Formula & Space group & System & Functional & Remark & Result \\
\hline
(0 0 1)-oriented AgMgNiF$_6$ surface & C2/c, No. 15 & 3 F termination above MgNi, from the bulk band edges & r2SCAN+U & - & E$_{vac}$ − E$_{VBM}$ 9.49 eV \\
P2Rb3S8Sm & P21 & (001) slab, Rb-terminated, with S beneath, from the bulk band edges & r2SCAN+rVV10 & 4f levels left out & E$_{vac}$ − E$_{VBM}$ 4.70 eV \\
(0 4 1)-oriented Tb$_2$RuB$_6$ surface & Pbam, No. 55 & B termination above 2 B & r2SCAN & - & vacuum work function 3.72 eV \\
(11$\bar{2}$0)-oriented hexagonal perovskite barium nickel trioxide surface & - & O termination above BaNiO, from the bulk band edges & r2SCAN+U & - & EA 4.15 eV \\
hexagonal La2O3 & P-3m1 & N on O's site next to a vacancy of O & PBE0 & the host may rearrange around N_O–v_O(+8); N_O–v_O(+8) may not be converged; N_O(+6) may not be converged; a level of N_O–v_O may be missing & complex binding energy ($\mathrm{N_{O}}$ (q = +6) + $\mathrm{V_{O}}$ (q = +2) ⇌ ($\mathrm{N_{O}}$–$\mathrm{V_{O}}$) (q = +8), energy released on pairing) -0.63 eV \\
Cs$_2$AcPuO$_6$ & Fm$\bar{3}$m, No. 225 & neutral cesium vacancy, Cs-rich & r2SCAN & - & formation energy E$_f$ 4.64 eV \\
chalcopyrite BeSnP$_2$ & - & tin antisite on the beryllium site & HSE06 & further charges may be stable & double donor level (2+/+) above E$_v$ 1.50 eV; double donor level (2+/+) below E$_c$ 0.14 eV; donor level (+/0) above E$_v$ 1.61 eV; donor level (+/0) below E$_c$ 0.04 eV \\
(2 0 $\bar{1}$)-oriented ScSe$_2$ surface & C2/m, No. 12 & Se termination above ScSe & r2SCAN & - & mean of the two principal surface stresses (tension positive) 0.2 N/m \\
(10$\bar{1}$0)-oriented FeNb$_4$S$_8$ surface & P6$_3$/mmc, No. 194 & a half-occupied layer of Nb termination above 2 S, 2 S, FeNb$_2$, 2 S, 2 S, 2 Nb and 2 S & r2SCAN & - & mean of the two principal surface stresses (tension positive) 0.6 N/m \\
Li$_2$MgSi & P$\bar{4}$3m, No. 215 & native magnesium interstitial, in the growth that favours it most & r2SCAN with HSE06 band edges & further charges may be stable & defect formation enthalpy with the Fermi energy at midgap 2.51 eV \\
(1 1 $\bar{1}$)-oriented alpha-nickel(II) molybdate surface & - & 3 O termination above Mo, from the bulk band edges & HSE06 & - & EA 4.59 eV \\
2H-tungsten(IV) selenide & - & germanium atom occupying a selenium lattice site & r2SCAN+rVV10 with HSE06 band edges & - & zero-phonon transition energy for electron capture by the q = 0 defect 1.03 eV; Franck–Condon shift for electron capture at charge 0 0.32 eV; average phonon energy for electron capture in charge state 0 21 meV; Huang–Rhys factor (lower bound) for electron capture in the 0 charge state 15.1; classical energy barrier to non-radiative electron capture by the defect in charge state 0 0.40 eV; PL peak position for radiative electron capture by the 0 charge state 0.71 eV \\
(3 3 1)-oriented BiAlO$_4$ surface & Cmmm, No. 65 & O termination above BiAlO$_2$, from the bulk band edges & HSE06 & - & EA 7.20 eV \\
(0 0 1)-oriented Sr$_2$Au$_3$Si surface & Pmm2, No. 25 & a half-occupied layer of Sr termination above Au & r2SCAN & - & average surface formation energy 0.93 J/m²; mean surface stress (f$_{xx}$ + f$_{yy}$)/2 (tension positive) 0.4 N/m \\
SiP$_2$O$_7$ (silicon diphosphate) & P6$_3$/m, No. 176 & (10$\bar{1}$0) facet, 2 O (out of P$_2$O$_3$) termination above P$_2$O (out of P$_2$O$_3$) and 2 O, from the bulk band edges & r2SCAN & - & E$_{vac}$ − E$_{VBM}$ 11.86 eV \\
(1 0 1)-oriented RuSi$_4$P$_4$ surface & P1, No. 1 & Si termination above P, from the bulk band edges & r2SCAN & - & EA 3.76 eV \\